Calculated properties

Formula & Space group & System & Method & Remark & Result \\
\hline
amorphous InGaZnO4 generated with a cooling rate of 3 K/ps & - & O atom (bonded to 2 In and 1 Ga; 3.58 Å from the defect) at an O vacancy (charge +2; the missing O was bonded to 2 In and 1 Ga; nearest metals In at 2.0 Å, Ga at 2.1 Å, Ga at 2.5 Å, In at 2.7 Å and Ga at 3.3 Å) & HSE06 on r²SCAN geometries & such values missed their lab check; a learned potential made the glass & ¹⁷O C_Q 5.50 MHz \\
HfB2 & #191 & Ta impurity, rich limits from the elemental reference phases or the onset of spontaneous vacancy formation, neglecting secondary compound phases & optB86b-vdW on r²SCAN geometries & the same calculation in r2SCAN missed its lab check; may not be converged with the cell's size; this route is in doubt & activation energy for Hf-vacancy-mediated diffusion at equilibrium under Hf-rich conditions, referenced to the most stable site 11.61 eV; B-rich equilibrium activation enthalpy of diffusion via V_Hf, with its most stable site as the zero of energy 8.48 eV \\
amorphous-phase Ga2O3 & - & Ga atom (bonded to 6 O; 3.82 Å from the defect) at an O vacancy holding two H (charge +2; as one H on metal and a hydroxyl; the missing O was bonded to 3 Ga; nearest metals Ga at 1.8 Å, Ga at 1.8 Å, Ga at 2.3 Å, Ga at 2.9 Å and Ga at 3.3 Å) & DFT-r2SCAN & such values missed their lab check; a learned potential made the glass; the sign means little, as η is near 1 & ⁷¹Ga quadrupole coupling constant (C_Q) -12.7 MHz; electric-field-gradient (EFG) asymmetry η 0.96 \\
monoclinic ZrO2 & P21/c & Ca on Zr's site next to a vacancy of O, in its lowest form at each charge & DFT-HSE06 & not checked against measurements & change in defect formation energy at -1.5% volumetric strain under hydrostatic deformation, charge state 0 92 meV; change in defect formation energy at +1.5% volumetric strain under hydrostatic deformation, charge state 0 -92 meV; change in defect formation energy at -2% biaxial strain in the (001) plane for charge state 0 135 meV; change in defect formation energy at +2% biaxial strain in the (001) plane for charge state 0 -195 meV; ΔE^f (q = 0, σ ∥ [100], ε = -1%) 31 meV; ΔE^f (q = 0, σ ∥ [100], ε = +1%) -37 meV \\
CoAl film grown by thermal ALD from sequential Co2(CO)8 and Al(CH3)3 exposures, in that order, on Al/Co-terminated CoAl(110) & - & doses: 10 Pa for 2 s then 100 Pa for 10 s, with 5 s purges & a mean-field microkinetic model on rev-vdW-DF2 (worse than guessing on published processes) & this model missed its lab check; growth from the precursor alone may be false; the model has no sink for the precursor's carbon, so any that stays limits growth; no growth of CoAl, with solid C favoured; that may be false, as this functional puts deposition too far uphill; not yet steady & net Co GPC at 200 °C 0.012 atoms/nm² \\
Zn migration along the N-terminated Cu(111)/TiN(111) coincidence interface & - & near-coincidence 4:3 cell, rotated through 30°, TiN layer under -2.4% and -2.4% in-plane strain & RPBE & the same calculation in r2SCAN missed its lab check; an idealized interface & relative stability of substitutional Zn (energy above the lowest-energy Zn state there) 0.00 eV; energy of the Zn_Cu–v_Cu pair above the most favourable Zn configuration there 0.09 eV \\
gaseous Sm(hfac)3(C3H4N2)2 (C3H4N2 has SMILES c1cn[nH]c1) & - & from the P21/c polymorph, 4 formula units per primitive cell & rev-vdW-DF2 & - & electric dipole moment 3.57 D; average length of the Sm–O bonds 2.397 angstrom; average length of the Sm–N bonds 2.541 angstrom \\
bond-breaking step (CH3)2NNH2* → CH3N(CH2)NH2* + H* on fluorine-precovered ruthenium (0001), 11.8 F nm⁻² & - & simulation cell of 1.02 nm² in the surface plane & harmonic transition-state theory on RPBE//rev-vdW-DF2 & the barrier may be too high, as the path starts above the reactants' lowest state; may be too fast, as any rise to the separated fragments isn't counted & log₁₀ of the forward rate constant kf (s⁻¹) at 200 °C -5.5; log₁₀ of the forward rate constant kf (s⁻¹) at 300 °C -2.5; log₁₀ of the forward rate constant kf (s⁻¹) at 400 °C -0.4 \\
antipolar orthorhombic (Pbca) HfO2 doped with 6.25 cat.% Sc, charge-compensated by oxygen vacancies on 1.56% of the O sites & - & epitaxial constraint: polar phase (001), biaxial strain -2%, orientation of lowest energy for this phase, 1 SQS, Hf30Sc2O63 & HSE06 on r²SCAN+rVV10 geometries & not checked against measurements & calculated bandgap (counting any defect levels) 5.17 eV \\
4H-SiC & #186 & substitutional vanadium on the Si site paired with a C vacancy, energetically preferred configuration in each charge state & DD-r²SCAN & the spin is unsure; not checked against measurements & lowest eigenvalue of the elastic dipole tensor in charge state 0 (positive for lattice expansion) -9.1 eV; second-largest principal component of the elastic dipole tensor for charge state 0 (positive if the defect expands the lattice) -2.0 eV; largest principal value of the elastic dipole tensor in charge state 0 (positive for lattice expansion) 9.1 eV \\
Mo-substituted rutile GeO2 (P42/mnm) ([Mo] = 7.5×10²⁰ cm⁻³, 2.08% of Ge sites) & - & periodically repeated neutral dopants, lattice constants fixed at the undoped r2SCAN values, no SOC & LAK on r²SCAN geometries & not checked against measurements & band-center energy of the second-lowest Mo d level in the minority-spin conduction band, referenced to the VBM 4.43 eV; lowest energy of the second-lowest minority-spin Mo-d-like band in the conduction band above the valence band maximum 4.38 eV; top of the second-lowest minority-channel Mo d-like state in the conduction band above the VB edge 4.48 eV; fractional occupancy of the second-lowest Mo d-derived level in the conduction band, minority spin 0.0 %; fraction on Mo of the second-lowest minority-spin Mo d level in the conduction band 64 % \\
bare Ta(110) & - & ordered monolayer of the sulfonic acid C8H18O3S (R-SO3H → RSO3* + ½ H2, R = octyl), 4.35 molecules per nm², 1 per cell & optB88-vdW on rev-vdW-DF2 geometries & this kind of calculation missed its lab check; such changes were mostly too negative; noisy by about 0.05 eV; its size may be too small, as electrons can leak through the layer & ΔΦ -3.41 eV \\
crystalline BAs (F-43m) containing 6.25 Mg_B impurities per hundred B sites (2.3×10²¹ cm⁻³) & - & periodically repeated neutral dopants, lattice constants fixed at the undoped r2SCAN values, no SOC & LAK on r²SCAN geometries & not checked against measurements & change in energy with doping of the lowest level arising from valence band edge splitting -1.185 eV; spectral weight of the lowest VBM-derived level 19 %; doping-induced shift of the second-lowest sublevel of the split valence band edge 0.434 eV; spectral weight (SW) of the second lowest of the levels split from the top of the valence band 76 % \\
alpha-Al2O3 & - & substitutional C on the Al site paired with substitutional F on the O site, charge +3, spin 1/2, about C1 symmetry, nucleus: Al with 6 O at 1.83 to 2.00 Å, 1.88 Å from the atom with the most spin & DFT-HSE06 & the isotropic part lacks core polarization & smallest-magnitude principal component of A(²⁷Al) -23.1 MHz; aluminum-27 A-tensor principal value ranked second by magnitude -25.9 MHz; largest-magnitude principal component of A(²⁷Al) -26.4 MHz \\
interstitial H in amorphous In-Ga-Zn oxide (In:Ga:Zn = 3:2:1) & - & 174-atom sample no. 1 & r²SCAN + transition-state theory & a learned potential made the glass; the activation energy is too high, to judge by measurements & log₁₀ Dq (cm² s⁻¹), q = +1, at 100 °C -15.5; log₁₀ Dq (cm² s⁻¹), q = +1, at 200 °C -12.6; log₁₀ Dq (cm² s⁻¹), q = +1, at 300 °C -10.7; log₁₀ Dq (cm² s⁻¹), q = +1, at 400 °C -9.4 \\
amorphous mixed oxide of indium, gallium and zinc in the atomic proportions 5:1:6 & - & O atom (neighbours Zn at 2.00 Å (which has 4 O), Zn at 2.01 Å (4 O), In at 2.14 Å (6 O), In at 2.34 Å (6 O)), non-defective cell, melt-quench realization 6 & HSE06 ΔSCF on r²SCAN geometries & not checked against measurements; a learned potential made the glass & ΔEB(O 1s) with respect to the pristine-film O average -0.05 eV \\
hydroxylated anatase TiO2(001), with 4.7 terminal OH per nm² & - & adsorbed product of the step O-Ti(C5Me5)(OMe)2* + H2O → O-Ti(C5Me5)(OH)(OMe)* + MeOH (earlier: Ti(C5Me5)(OMe)3 binds at O-H and loses OMe as MeOH), coverage 0.78 per nm² & r²SCAN on r²SCAN+rVV10 geometries & the real surface's full reconstruction is left out; the product may have lower forms & adsorbate-induced VL shift vs. the surface before adsorption -1.49 eV \\
hydroxylated wurtzite ZnO(0001), with 5.6 bridging OH per nm² & - & Cl atom (bonded to Si; accepting an H bond from O) of intact adsorbed SiHCl3, coverage 0.92 per nm² & PBEsol ΔSCF on r²SCAN+rVV10 geometries & its lab check passed, but had no case like this; the slab has an unscreened polarization field; the slab's own field lowers the top's lines by roughly 0.2 eV against the substrate's; at best metastable, as a reacted form is lower; a bond of the surface opens & Cl 2p3/2 core ionization energy (relative to the vacuum level of the surface with no adsorbate, calibrated using one experimental peak) 202.21 eV \\
(0001) surface of GaN, three quarters of its topmost gallium atoms capped by OH and the remainder by H2O, following adsorption of 5.7 HCl per square nanometer & - & removal of one surface atom as NH3(g), lateral cell area of 1.05 nm² & r²SCAN+rVV10 & not checked against measurements; a rebuilt layer, which a real surface needn't reach; an upper bound; the polar slab has an unscreened field; the starting surface has a lower form & lowest-energy removal cost among the sites examined, any ligands taken off the surface 1.60 eV \\
gaseous SiBr(NMe2)2 & - & name: bromobis(dimethylamido)silicon & binary-encounter-Bethe (BEB) theory on G0W0 levels//ωB97X-D3(BJ) & not checked against measurements & electron energy at which the ionization cross section peaks 68 eV \\
In-Ga-O in the amorphous phase (In:Ga at. ratio 1:5) & - & O atom (bonded to 3 Ga; 3.32 Å from the defect) at interstitial H (charge +1; as a hydroxyl; nearest metals Ga at 2.4 Å, Ga at 2.5 Å, Ga at 2.6 Å, In at 2.8 Å and Ga at 2.8 Å) & LAK on r²SCAN geometries & such values missed their lab check; a learned potential made the glass & ¹⁷O C_Q 5.33 MHz \\
w-BeO:Mg with Mg at 4.17% of cation sites & - & zero external stress, single Be46Mg2O48 SQS cell, concerted ferroelectric switching via layered hexagonal geometry & r²SCAN+rVV10 & - & volume per cation at the transition state 16.19 Å^3; c/a ratio at the saddle point 1.870; calculated bandgap (at the transition state) 6.55 eV \\
SiO2(101) (α-cristobalite, 4.9 single silanols/nm²) & - & band of the bend of OH bonded to Si (mixed with the Si-O stretch of O bonded to B and Si; Si-O stretch of OH bonded to Si; 2 modes per cell) at the reacting site after the step O-H* + BCl3 → O-BCl2* + HCl, lateral cell size 1.6 nm² & DFT-PBEsol & not checked against measurements; the product may have lower forms; rough, from few k-points & total in-plane IR intensity per cell (both components added) 200 km/mol \\
adsorbed cyclo[CH2CH2CH2CH2CH2CH2] on TiSi2(131) in the C54 structure with Si/Ti termination (lattice axes ordered a < b < c) & - & - & detailed balance with unit sticking on rev-vdW-DF2 & this method missed its lab check on binding energies & log10 of the desorption rate constant in s⁻¹ at 200 °C 7.7; log10 of the desorption rate constant in s⁻¹ at 300 °C 9.0; log10 of the desorption rate constant in s⁻¹ at 400 °C 10.0 \\
MoP & #187 & C interstitial, alternative low-energy site, C coordinated by 1 P and 3 Mo, 0.95 Å from the nearest ideal P position, with host P displaced off-lattice & DFT-r2SCAN & - & d_min(C-P) 1.65 angstrom; d_min(C-Mo) 2.04 angstrom \\
hydrogen interstitial (H_i) in amorphous Sn-Zn oxide with Sn:Zn = 1:1 & - & N = 155 atoms, sample 5 & HSE06 (relaxed in HSE06) + transition-state theory with r²SCAN prefactors & a learned potential made the glass; the activation energy is too high, to judge by measurements on In-Ga-Zn oxides & Ea from an Arrhenius fit of the defect diffusivity over 100–400 °C, charge state +1 1.18 eV; log10 D0 (cm²/s), q = +1, 100–400 °C -1.8 \\
amorphous Ta2O5 with 4.7 OH per nm² & - & reaction O-Ta(NtBu)(NEt2)2* + H2O → O-Ta(NtBu)(NEt2)(OH)* + HNEt2 (co-reactant's ligand exchange; following O-H* + Ta(NtBu)(NEt2)3 → O-Ta(NtBu)(NEt2)2* + HNEt2; the grafted Ta is bonded to one O of the surface), 1.27 nm² cell & HSE06-D3(BJ)//r²SCAN+rVV10 & r2SCAN+rVV10 missed its lab check on barriers; one patch of a glass that a learned potential made; the starting surface has a lower form & activation barrier from the adsorbed state 0.39 eV; TS energy vs. separated reactants -0.32 eV; Eb,rev referenced to the adsorbed products 0.79 eV; energetic span of the reaction path, desorption included (largest rise from any state to a later one) 0.77 eV \\
decomposition of chemisorbed or physisorbed CH2C(CH)O to surface-bound CH2C(C)O and H on Al/Ru-terminated RuAl(110) & - & - & harmonic transition-state theory on r²SCAN+rVV10//rev-vdW-DF2 & the same calculation in rev-vdW-DF2 missed its lab check on barriers; the slab's lower magnetic state isn't used & log₁₀ of the forward rate constant kf (s⁻¹) at 200 °C 6.2; log₁₀ of the forward rate constant kf (s⁻¹) at 300 °C 7.5; log₁₀ of the forward rate constant kf (s⁻¹) at 400 °C 8.3; 300 °C reverse rate constant per site at unit coverages, log10(k/s⁻¹) 5.6 \\
TiSi & Pnma & dissolved Ge, rich limits set by the pure elements or spontaneous vacancies, ignoring other compounds & RPBE on r²SCAN geometries & not checked against measurements & equilibrium Ea for interstitial diffusion from the ground-state site, Ti-rich 6.90 eV; equilibrium Ea for interstitial diffusion from the ground-state site, Si-rich 5.42 eV \\
N_O point defect close to the interface of amorphous Al2O3 on amorphous InGa3Zn2O8 & - & 0.7 Å from interface 1 in a-Al2O3, coordinated by 3 Al & HISS & one site in one model; the same calculation in HSE06 missed its lab check & defect level (0/-1) above EV of a-InGa3Zn2O8 2.78 eV \\
dimerized Si(100) (2×1) with a monolayer of F, one on each dimer atom & - & C atom (in C5H2F6O2; bonded to O and 2 C) of reacted hexafluoroacetylacetone (enol) (inserted into a surface Si-Si bond), coverage 0.85 × 10¹⁴ cm⁻² & PBEsol ΔSCF on r²SCAN+rVV10 geometries & not checked against measurements; other products may be lower & C 1s core-level shift vs. gas-phase hexafluoroacetylacetone (reference C bonded to O and 2 C, 1.23, 1.43 and 1.54 Å from its non-H neighbours) -1.91 eV \\
vitreous LaAlO3 & - & one Ar atom & transition-state theory on rev-vdW-DF2 on r²SCAN+rVV10 geometries & not checked against measurements; a learned potential made the glass; uncertain by an order of magnitude or more; a real film may be far more permeable; in some cells one of the path's saddles is unconfirmed, so the barrier may be too low & decadic logarithm of the gas permeability coefficient in mol/(m s Pa), low-concentration limit, 25 °C, median of 5 model cells -69.1; decadic logarithm of the gas permeability coefficient in mol/(m s Pa), low-concentration limit, 200 °C, median of 5 model cells -48.9; decadic logarithm of the gas permeability coefficient in mol/(m s Pa), low-concentration limit, 400 °C, median of 5 model cells -38.7 \\